{"compound": "monoclinic Ba2AgGa2O6", "space_group": "C2/m", "method": "SevenNet-l3i5 (machine-learned potential)", "formation enthalpy [eV atom⁻¹]": -1.86}
{"compound": "CuAl4MnSe8", "space_group": "R3m", "method": "DFT-PBEsol", "formation enthalpy [eV atom⁻¹]": -0.69}
{"compound": "hexagonal Ca2AgHgAs2", "space_group": "P-6m2", "method": "SCAN", "remark": "doubtful: it includes the strain energy of another functional's geometry", "formation enthalpy [eV atom⁻¹]": -0.71}
{"compound": "CaLaIr4As4", "space_group": "P4/mmm", "method": "DFT-PBEsol", "formation enthalpy [eV atom⁻¹]": -0.63}
{"compound": "monoclinic AgAu3Sn", "space_group": "C2/c", "method": "DFT-PBEsol", "formation enthalpy [eV atom⁻¹]": -0.08}
{"compound": "cubic Ti3Ni", "space_group": "Pm-3n", "method": "DFT-r2SCAN", "formation enthalpy [eV atom⁻¹]": -0.18}
{"compound": "rhombohedral Ir3AlB", "space_group": "R-3m", "method": "DFT-PBEsol", "formation enthalpy [eV atom⁻¹]": -0.35}
{"compound": "triclinic ordered Zn0.2Cd0.8S0.8Se0.2", "space_group": "P1", "method": "PET-OMat-S (machine-learned potential)", "formation enthalpy [eV atom⁻¹]": -0.67}
{"compound": "monoclinic AgIn8Bi2", "space_group": "C2/m", "method": "DFT-PBEsol", "formation enthalpy [eV atom⁻¹]": 0.03}
{"compound": "cubic Cs2AgRhCl6", "space_group": "Fm-3m", "method": "PET-OMAD-S (machine-learned potential)", "formation enthalpy [eV atom⁻¹]": -1.22}
{"compound": "Pt3Si4", "space_group": "C2/m", "method": "DFT-PBEsol", "formation enthalpy [eV atom⁻¹]": -0.59}
{"compound": "tetragonal Sr3Al2O6", "space_group": "I4/mmm", "method": "LAK", "remark": "doubtful: it includes the strain energy of another functional's geometry", "formation enthalpy [eV atom⁻¹]": -3.19, "measured": "Sr3Al2O6 (Pa-3): formation enthalpy -3544.7 kJ/mol (298 K)"}
{"compound": "rhombohedral CdSiN2", "space_group": "R-3m", "method": "DFT (LDA)", "remark": "doubtful: it includes the strain energy of another functional's geometry", "formation enthalpy [eV atom⁻¹]": 0.32}
{"compound": "rhombohedral ordered Bi2Se1.5Te1.5", "space_group": "R-3m", "method": "r2SCAN+D3(BJ)", "formation enthalpy [eV atom⁻¹]": -0.34}
{"compound": "rhombohedral ordered In0.8Al0.2P0.8As0.2", "space_group": "R3m", "method": "DFT-PBEsol", "formation enthalpy [eV atom⁻¹]": -0.25}
{"compound": "orthorhombic Al8P5Bi3", "space_group": "Amm2", "method": "DFT-r2SCAN", "formation enthalpy [eV atom⁻¹]": -0.37}
{"compound": "rhombohedral Fe3MnSi4", "space_group": "R3", "method": "rMS-RPBEl", "remark": "doubtful: it includes the strain energy of another functional's geometry", "formation enthalpy [eV atom⁻¹]": -0.42}
{"compound": "rhombohedral ordered In1.25Al0.75NAs", "space_group": "R3m", "method": "PET-OMAD-S (machine-learned potential)", "formation enthalpy [eV atom⁻¹]": -0.09}
{"compound": "rhombohedral ordered Ba0.5Ca0.5F", "space_group": "R-3m", "method": "DFT-r2SCAN", "formation enthalpy [eV atom⁻¹]": -3.14}
{"compound": "monoclinic SrTiSb2O8", "space_group": "C2/c", "method": "mBEEF", "remark": "doubtful: it includes the strain energy of another functional's geometry", "formation enthalpy [eV atom⁻¹]": -2.20}
{"compound": "TiZr3S4Se4", "space_group": "P3m1", "method": "HSE06+D3(BJ)", "remark": "doubtful: it includes the strain energy of another functional's geometry", "formation enthalpy [eV atom⁻¹]": -1.60}
{"compound": "Heusler ScPt2Al", "method": "r2SCAN+SOC", "formation enthalpy [eV atom⁻¹]": -1.16}
{"compound": "Rb4NiO4", "space_group": "C2/m", "method": "DFT-PBEsol", "formation enthalpy [eV atom⁻¹]": -1.10}
{"compound": "tetragonal ordered Hf2.5Zr0.5Rh2", "space_group": "P4/mmm", "method": "r2SCAN-L", "remark": "doubtful: it includes the strain energy of another functional's geometry", "formation enthalpy [eV atom⁻¹]": -0.68}